r²SCAN+U predicts that KCr3(SO4)2(OH)6 (R-3m) has a valence-band hole effective mass within the ab plane of 2.5 mₑ and a hole eff. mass (c direction) of 24 mₑ.
r2SCAN meta-GGA gives kurgantaite SrCaB5O9Cl·H2O a hole effective mass at 16° from [1−1−1] of 2.0 mₑ, a hole effective mass at 19° from [11−1] of 8.1 mₑ and a hole effective mass at 23° from [1−11] of 27 mₑ.
r²SCAN+rVV10 predicts that Pb2CdO2Br2 (C2/m) has a m* of holes at 7° from the normal to (100) of 1.1 mₑ, a hole effective mass along [010] of 1.2 mₑ and a hole effective mass at 7° from the c axis of 1.4 mₑ.
r²SCAN+rVV10 predicts that Cs2Li2P2Se6 (C2/m) has a hole effective mass along [010] of 0.56 mₑ, a hole effective mass at 2° from [10−1] of 1.8 mₑ and an effective mass of holes at 25° to the ab-plane normal of 4.5 mₑ.
r²SCAN+rVV10 gives C6H7O3F (P1, triclinic) a hole effective mass at 17° from the c axis of 6.5 mₑ, an effective mass of holes at 16° to the ac-plane normal of 10 mₑ and a hole effective mass m_h* at 14° from [100] of 25 mₑ.
r²SCAN+rVV10 predicts that AgP3S6 (P2/c, monoclinic) has a hole effective mass m_h* at 15° from [100] of 3.9 mₑ and a hole mass transverse to that direction of 1.0 mₑ.
r2SCAN meta-GGA predicts that In6S7 (P21/m) has an effective mass of holes at 20° to the ab-plane normal of 0.32 mₑ, a hole effective mass along [010] of 0.55 mₑ and a hole effective mass m_h* at 20° from [100] of 0.90 mₑ.
r2SCAN meta-GGA predicts that melilite-type Ca2ZnGe2O7 has a valence-band hole effective mass within the ab plane of 2.6 mₑ and a hole eff. mass (c direction) of 7.1 mₑ.